Simulation summary

An O atom (bonded to 2 Ga and 1 Zn at 1.83 to 2.00 Å) in amorphous InGaZnO4 (cooled at 3 K/ps) (defect-free, quenched sample 1) was studied in HSE06 on r2SCAN geometries (remark: such values missed their lab check; a learned potential made the glass), where its electric quadrupole coupling constant C_Q of the O-17 nucleus equals 5.30 MHz.
Within DD-PBE0 on HSE06 geometries, a gallium-for-silicon substitution paired with a nitrogen-for-oxygen substitution (Ga_{Si}–N_{O}) in alpha-quartz O2Si (#154) (charge +1, spin 1/2, about C1 symmetry, nucleus: Si with 3 O at 1.59 to 1.63 Å and 1 N at 1.82 Å, 1.82 Å from the atom with the most spin) (remark: the isotropic part lacks core polarization) is found to have a Si-29 contact hyperfine constant of 22.0 MHz and a ²⁹Si anisotropic HFCC A_aniso (A∥ = A_iso + 2A_aniso) of -1.13 MHz.
a free-standing (101) slab of polar orthorhombic (Pca21) HfO2 with 8 cation layers (P ∥ c, 3 HF(ads) per face, 36 Å² cell) was studied in r2SCAN+rVV10 (remark: not checked against measurements; it may have no barrier to the lower form; only metastable), where its average bond length of OH coordinated to 2 cations on the negatively polarized surface equals 2.15 Å and its average net Bader charge of 2-fold cation-coordinated OH at the negative polar surface equals -0.67 e.
Within harmonic transition-state theory on rev-vdW-DF2, *CH3CH2I → *CH2CH2I + *H on CH3*-precovered Ru(0001), 5.9 CH3* nm⁻² (A = 1.02 nm²) (remark: this method missed its lab check on clean surfaces' barriers; the saddle is mainly another motion than the bond's breaking; further bonds break past the saddle) is found to have a log10 of the rate constant of the forward reaction in s⁻¹ at 200 °C of 11.1, a log10 of the rate constant of the forward reaction in s⁻¹ at 300 °C of 11.2 and a log10 of the rate constant of the forward reaction in s⁻¹ at 400 °C of 11.3.